Calculated properties

Calculations on Hf4VBi2 (space group I4/mcm, tetragonal) with DFT (r2SCAN) yield a magnetic moment of 0.00 μB/atom.

With r²SCAN+U, we obtain for Rb2KUBr6 (space group C2/m) a magnitude of the U spin magnetic moment with spin-orbit coupling of 2.67 Bohr magnetons and a total spin magnetization with SOC of 2.90 μB per formula unit.

Calculations on LaMg2Pt (space group Cmcm, orthorhombic) with DFT (r2SCAN) yield a size of the Mg NMR quadrupolar coupling CQ of 3.74 MHz and a Mg NQR frequency ν_NQR (highest line) of 1.03 MHz.

With r²SCAN+rVV10, we obtain for PbPtH2F8 (space group C2/m, monoclinic) a Bader partial charge averaged over Pb sites of 1.67 e, a Bader partial charge averaged over Pt sites of 2.03 e, a Bader partial charge averaged over H sites of 0.75 e and a Bader partial charge averaged over F sites of -0.65 e.